Nb<sub>5</sub>Sb (space group Cmmm, no. 65) was studied in r2SCAN meta-GGA, where its Nb–Nb nearest-neighbor distance equals 2.84 angstrom and its nearest-neighbour bond length d(Nb–Sb) equals 2.89 angstrom.